Task: estimate the HSE06 result for C on O's site next to interstitial Cu in α-Al2O3 [R-3c] (charge 0, spin 1/2, about C1 symmetry, nucleus: O with 4 Al at 1.92 to 2.07 Å and 1 Cu at 2.05 Å, 2.05 Å from the atom with the most spin).
Answer: PAW-sphere p spin population of the atom 0.034 electrons

Task: estimate the HSE06 result for a Ta–C defect pair (Ta(Hf)–C(O)) in monoclinic hafnium dioxide (charge +2, spin 1/2, on the O site with 3 Hf at a mean 2.08 Å, about C1 symmetry, nucleus: O with 3 Hf at 2.05 to 2.10 Å, 2.8 Å from the atom with the most spin).
Answer: PAW-sphere p spin population of the atom 0.015 electrons

Task: estimate the HSE06 result for a Si–Ga defect pair (Si(Zr)–Ga(Zr)) in monoclinic zirconium oxide [P2₁/c] (charge 0, spin 1/2, about C1 symmetry, nucleus: O with 4 Zr at 2.15 to 2.36 Å, 2.51 Å from the atom with the most spin) (remark: a lower, rearranged state exists).
Answer: PAW-sphere p spin population of the atom 0.031 electrons

Task: estimate the HSE06 result for a Ga–C defect pair (Ga(Hf)–C(O)) in ordered Hf₀.₅Zr₀.₅O₂ [Pc] (polar orthorhombic phase, Hf and Zr in alternate (001) planes, charge 0, spin 1/2, on the O site with 2 Hf and 1 Zr at a mean 2.11 Å, about C1 symmetry, nucleus: O with 1 C at 1.44 Å, 1 Hf at 2.11 Å and 2 Zr at 2.24 to 2.83 Å, 1.44 Å from the atom with the most spin) (remark: this charge is never the stable one).
Answer: PAW-sphere p spin population of the atom 0.044 electrons